Calculated properties

1. a free-standing (100) film of 6 cation layers cut from polar orthorhombic (Pca21) Hf0.5Zr0.5O2, polar axis c, Hf and Zr in alternate planes, 1×2 cell, bare, doped with 1 Ca for Hf and 1 O vacancy per 51 Å² cell, dopants in the middle layers: r2SCAN+rVV10 (remark: not checked against measurements; the doped film is only metastable; includes a rearrangement of a face) solution energy (taking up rock-salt CaO and giving off monoclinic HfO2) 1.307 eV per Ca
2. amorphous oxide of In and Ga in the atomic ratio 1:1, O atom (of a hydroxyl; neighbours Ga at 2.12 Å (which has 4 O), In at 2.15 Å (6 O), In at 2.24 Å (6 O); H at 0.978 Å; 0.98 Å from the defect) at an O vacancy holding two H (charge +2; as one H on metal and a hydroxyl; the missing O was bonded to 2 In and 2 Ga; nearest metals Ga at 2.0 Å, In at 2.3 Å, Ga at 2.3 Å, In at 3.0 Å and In at 3.3 Å): r2SCAN ΔSCF (remark: a learned potential made the glass; without the cell's charged background, about 0.2 eV higher per unit of positive charge) core-level O 1s binding-energy shift (relative to its element's mean in the defect-free film) 1.22 eV
3. 4H-silicon carbide, substitutional Nb on the Si site (NbSi), 4H polytype, quasi-cubic (k) Si site, charge -1, 2 unpaired electrons, no free-carrier scattering, 1e20 defects/cm³, 300 K, relaxation-time approximation: HSE06 (partly with r2SCAN force constants) + T-matrix and Boltzmann transport (remark: the same calculation in r2SCAN missed its lab check on dopants that give free carriers; the defect's scattering is probably a little low; leaves out scattering by the defect's spin or reorientation; rough, as its electronic state depends on the k-points) phonon frequency (below which 50% of the heat is carried) 2.5 THz, phonon mean free path (below which 50% of the heat is carried) 1400 nm
4. elemental silver in Fm-3m, #225, substitutional Si solute on the Ag site at a coherent (111) twin boundary: PBEsol on rescaled r2SCAN geometries (VASP) (remark: not checked against measurements) segregation energy (on the site nearest the fault plane, negative if bound) -0.037 eV
5. gaseous Ti(NH2)2, name: diamidotitanium: binary-encounter-Bethe (BEB) theory on G0W0 levels//ωB97X-D3(BJ) (remark: not checked against measurements) electron-impact ionization rate coefficient (Maxwellian electrons, kT = 2 eV) 1e-15 m³/s, electron-impact ionization rate coefficient (Maxwellian electrons, kT = 3 eV) 5.2e-15 m³/s, electron-impact ionization rate coefficient (Maxwellian electrons, kT = 5 eV) 2.3e-14 m³/s, electron-impact ionization rate coefficient (Maxwellian electrons, kT = 10 eV) 9.3e-14 m³/s
6. β-Si3N4(0001) with 6.0 NH2 and 6.0 NH per nm², then modified (NH2 replaced by Br: 0.7 per nm²), recoil ejection of Br from the surface, kick along the outward normal to the Br atom, which has 1 Br-Si bond to the surface and lies 0.28 Å below the highest atom, 1.50 nm² cell at 0 K: r2SCAN molecular dynamics (remark: not checked against measurements; it probably comes clear as an ion, and the cost of making it neutral is counted) outward kinetic energy left to the Br once it has escaped (estimated after a recoil of 6.064 eV) 0.25 eV
7. TS for gas-phase protolytic ligand exchange between ReF6 and HN(CH3)2 forming Re(N(CH3)2)F5 with release of HF, doublet path: ωB97X-D3(BJ) Re-F distance (breaking bond) 2.49 Å, Re-F Mayer bond order (breaking bond) 0.28, H-N distance (breaking bond) 1.40 Å, H-N Mayer bond order (breaking bond) 0.27, Re-N distance (forming bond) 2.04 Å, Re-N Mayer bond order (forming bond) 0.97
8. bilayer of GaSe-type In2SeTe (Se-In-In-Te from the bottom) in AbbA CaaC stacking, sites lettered from the bottom, anions in capitals: rev-vdW-DF2 with spin-orbit coupling (remark: not checked against measurements) valence band maximum relative to the vacuum above (at Γ) -4.991 eV, share of the valence band maximum on layer 1 from the bottom 99 %, share of the valence band maximum on layer 2 from the bottom 1 %, conduction band minimum relative to the vacuum above (at Γ) -4.514 eV, share of the conduction band minimum on layer 1 from the bottom 40 %, share of the conduction band minimum on layer 2 from the bottom 60 %
9. gas-phase formation of Mo(SiCl3)Br3 and HBr from MoBr4 and SiHCl3 by silylation: ωB97X-D3(BJ) (ωB97X-V for some structures) activation entropy at 298 K and 1 bar (from separated reactants, triplet path) -158.1 J/(mol K), zero-point contribution to the activation enthalpy (from separated reactants, triplet path) -7.9 kJ/mol
10. wurtzite AlN co-doped with Be (25% of cation sites) and Sn (25% of cation sites), stress-free, one quasi-random Al24Be12Sn12N48 cell, uniform polarization reversal through the layered hexagonal structure: r2SCAN+rVV10 mean travel of the anions relative to the cations 1.203 Å, effective charge of an anion over its travel -2.95 e
11. amorphous SiO2 with a surface OH density of 4.1 nm⁻², band of the C-C stretch of CH bonded to two C and Hf (the lower in wavenumber of 2 such; one mode per cell) at the reacting site before the step O-H* + O-Hf(C5H5)(NMe2)2* → (O)2Hf(C5H5)(NMe2)* + HNMe2 (earlier: HfCp(NMe2)3 binds at O-H and loses NMe2 as HNMe2), 1.5 nm² cell: rev-vdW-DF2 (remark: such values missed their lab check in r2SCAN+rVV10; one small patch, and a learned potential made the glass) harmonic wavenumber 1124 cm-1
12. Ge dangling bond (backed by two Si and one Ge) with added SH near the interface of SiO2 on relaxed Si0.5Ge0.5(001), 0.9 Å into the Si0.5Ge0.5 from interface 1: HISS (remark: one site in one model; the site was built around H, so may be tight; a lower structure may be missing; not checked against measurements) passivation reaction energy (negative if exothermic) exchanging atoms with orthorhombic S8 and H2 molecules (Fermi level at mid-gap of Si0.5Ge0.5) -1.30 eV, passivation reaction energy (negative if exothermic) from H2S, releasing 1/2 H2 (Fermi level at mid-gap of Si0.5Ge0.5) -0.80 eV
13. tantalum phosphide in I4_1md, #109, unsupported (001) film with a thickness of 1.14 nm, made, 8 atomic layers, unlike faces with the top one Ta-terminated, with 9 F atoms/nm² adsorbed in an ordered layer on the top face, 300 K, current along the more conductive in-plane <100> axis: PBEsol on rescaled r2SCAN geometries (remark: not checked against measurements; for the clean film: functionals differ widely on its moments) ratio to the clean film's ballistic conductance (along the same crystal direction) 0.705
14. bare (001) facet of the β polymorph of Mo2N, ordered monolayer of the thiol C12H26S (R-SH → RS* + ½ H2, R = dodecyl), 5.54 molecules per nm², 1 per cell: rev-vdW-DF2 (remark: not checked against measurements; r2SCAN+rVV10's magnetism here may be an artefact) work function of the uncoated surface 4.14 eV
15. hydroxylated monoclinic HfO2(001), with 7.6 bridging OH per nm², then modified (OH replaced by F: 0.9 per nm²), recoil ejection of F from the surface, kick along the outward normal to the F atom, which has 2 F-Hf bonds to the surface and lies 0.60 Å below the highest atom, 1.06 nm² cell at 0 K: RPBE on r2SCAN geometries (remark: not checked against measurements) frozen-atom removal energy (to take neutral F far away with every atom frozen) 6.74 eV
16. amorphous oxide of In and Ga in the atomic ratio 3:1, In atom (bonded to 6 O at 2.12 to 2.26 Å), defect-free, quenched sample 5: r²SCAN (remark: such values missed their lab check, which had only other elements; a learned potential made the glass) quadrupole coupling C_Q of ¹¹⁵In -172 MHz, field-gradient asymmetry η 0.57
17. gaseous TeH(OtBu)⁻, doublet, anion of: (tert-butoxo)hydridotellurium: ωB97X-D3(BJ) Hirshfeld charge on the Te atom -0.34 e, Hirshfeld charge on the lone H on the central Te -0.04 e, Hirshfeld charge on the tert-butoxo ligand -0.62 e, Hirshfeld spin population on the Te atom 0.67, Hirshfeld spin population on the lone H on the central Te 0.01, Hirshfeld spin population on the tert-butoxo ligand 0.32
18. a bilayer of PtSSe (Se-Pt-S from the bottom) on HfS2 in AbC CaB stacking, sites lettered from the bottom, anions in capitals, strained to a common lattice: optB86b-vdW (remark: not checked against measurements; sensitive to the choice of valence shells) energy relative to AbC AbC stacking 80.55 meV per unit cell, interlayer spacing between the facing atomic planes 3.614 Å
19. bare TiN(100) surface, reaction GaMe3 → GaMe2* + Me* (dissociative adsorption), 1.16 nm² cell: RPBE//r2SCAN+rVV10 (remark: r2SCAN+rVV10 missed its lab check on barriers; its electronic state is in doubt; the saddle may be that of another motion) activation barrier (from the adsorbed state) 1.28 eV, transition-state energy (relative to the separated reactants) 1.40 eV, reverse barrier 0.64 eV, overall barrier (largest rise from any state to a later one) 1.40 eV
20. reaction Ru(Cp)* → Ru(cyclo[CCHCHCHCH])* + H* on Al/Ru-terminated RuAl(110): RPBE//rev-vdW-DF2 activation barrier from the adsorbed reactant 1.21 eV
21. Mo3Al in Pm-3n, dissolved Be, rich limits set by the pure elements or spontaneous vacancies, ignoring other compounds: PBEsol on r2SCAN geometries (remark: the same calculation in r2SCAN missed its lab check; this route is in doubt) equilibrium activation energy of diffusion by Mo vacancies, from its most stable site (Mo-rich) 7.27 eV, equilibrium activation energy of diffusion by Mo vacancies, from its most stable site (Al-rich) 5.67 eV
22. bare Si(100)-p(2×2) with asymmetric dimers, reaction SiH2(NHtBu)2 → SiH2(NHtBu)* + NHtBu* (dissociative adsorption), 1.18 nm² cell: r2SCAN+rVV10 (remark: crowded by its periodic images; so low a frequency is only rough) lower bound on the transition state's imaginary frequency 79 cm-1
23. pre-reaction complex of the gas-phase protolysis ZrCl4 + CH3CH(CH3)OH → Zr(CH3CH(CH3)O)Cl3 + HCl, singlet: PBE0-D3(BJ)//ωB97X-D3(BJ) (remark: not checked against measurements) enthalpy at 298 K relative to the separated reactants -82.1 kJ/mol
24. amorphous In-Ga oxide (In:Ga = 2:1), H atom (of a hydroxyl; nearest O at 0.990 and 1.84 Å; its O has Ga at 1.96 Å (which has 5 O), Ga at 2.28 Å (5 O), In at 2.28 Å (6 O)) at interstitial H (charge +1; as a hydroxyl; nearest metals Ga at 2.4 Å, In at 2.6 Å, Ga at 2.7 Å, In at 2.7 Å and Ga at 2.8 Å): HSE06 on r2SCAN geometries (remark: such values missed their lab check, which had only other elements; a learned potential made the glass) quadrupole coupling C_Q of ²H 0.221 MHz, field-gradient asymmetry η 0.07
25. 3C-SiC (F-43m) with Be on 3.12% of the C sites (1.5×10²¹ cm⁻³), periodic array of neutral dopants, at the undoped r2SCAN lattice, site symmetry -42m, no spin-orbit coupling: HSE06 on r2SCAN geometries (remark: not checked against measurements; another form is close in energy, and other methods may prefer it; the valence band edge is ill-defined) calculated mean energy of the lowest minority-spin Be p level in the gap (above the valence band edge) 0.88 eV, calculated bottom of the lowest minority-spin Be p level in the gap (above the valence band edge) 0.88 eV, calculated top of the lowest minority-spin Be p level in the gap (above the valence band edge) 0.88 eV, filling of the lowest minority-spin Be p level in the gap 100 %, share on Be of the lowest minority-spin Be p level in the gap 26 %
26. one B atom on free-standing monolayer 1H-WS2 lacking two S atoms, one from each face and as near each other as possible, at the transition state for passing through: r2SCAN+rVV10 (remark: bonds of the sheet break open) net spin moment 1 μB
27. mixed H/Cl-terminated Ge(110), made from the one-H-per-top-Ge-atom surface by replacing 2.2 H per nm² with Cl, removal of one surface atom as GeCl2(g), 1.36 nm² cell: RPBE//r2SCAN+rVV10 (remark: not checked against measurements; an upper bound) removal energy (at the easiest site found, with any ligands taken from the surface) 2.22 eV
28. am-InGaZnO4, O atom (neighbours Ga at 1.77 Å (which has 4 O), Ga at 1.82 Å (4 O); 3.6 Å from the defect) at an O vacancy with one H 2.1 Å away (charge -1; as H on metal; the missing O was bonded to 1 Ga and 2 Zn; the metals nearest to the vacant site are Zn at 1.4 Å, Ga at 1.6 Å, Zn at 2.8 Å, Zn at 3.4 Å and Zn at 3.6 Å): HSE06 ΔSCF on r2SCAN geometries (remark: not checked against measurements; a learned potential made the glass; metals trap two of the electrons, and in HSE06 such forms are almost never as stable as charge +1; without the cell's charged background, about 0.2 eV higher per unit of positive charge) core-level O 1s binding-energy shift (relative to its element's mean in the defect-free film) -0.20 eV
29. tungsten in Pm-3n, #223, A15 structure, in tension along [100], other stresses relaxed: r²SCAN (remark: past the first instability in r2SCAN) transverse strain (perpendicular to the load and to [010], at 30% tensile strain) -5.1 %, transverse strain (perpendicular to the load and to [010], at 32.5% tensile strain) -5.3 %, transverse strain (perpendicular to the load and to [010], at 35% tensile strain) -5.6 %, transverse strain (perpendicular to the load and to [010], at 37.5% tensile strain) -5.8 %, transverse strain (perpendicular to the load and to [010], at 40% tensile strain) -6.1 %
30. TiAlN2 in I4_1/amd, #141, diffusion of the Pd(N)-V(N) complex, an ordered alloy: r²SCAN Bader charge of Pd (in the lowest state) -2.00 e, magnetic moment of Pd (in the lowest state) 0.01 μB, relaxation volume (in the lowest state) 15.3 Å³, shortest Pd-Al distance (in the lowest state) 2.17 Å, shortest Pd-Ti distance (in the lowest state) 2.32 Å, shortest Pd-N distance (in the lowest state) 2.77 Å
31. amorphous In-Ga-Zn oxide (In:Ga:Zn = 2:1:2), O atom (bonded to 2 In and 1 Ga at 1.85 to 2.07 Å), defect-free, quenched sample 6: HSE06 on r2SCAN geometries (remark: such values missed their lab check; a learned potential made the glass) quadrupole coupling C_Q of ¹⁷O 5.03 MHz
32. amorphous In-Zn oxide (In:Zn = 1:5), O atom (bonded to 1 In and 2 Zn; to 1 In and 3 Zn without the defect; 3.32 Å from the defect) at interstitial H (charge -1; as a hydroxyl; nearest metals Zn at 2.0 Å, Zn at 2.3 Å, Zn at 2.5 Å, Zn at 2.5 Å and Zn at 2.8 Å): r²SCAN (remark: such values missed their lab check; a learned potential made the glass; it may ionize in a larger cell; metals trap two of the electrons, and in HSE06 such forms are almost never as stable as charge +1) quadrupole coupling C_Q of ¹⁷O 3.98 MHz, field-gradient asymmetry η 0.35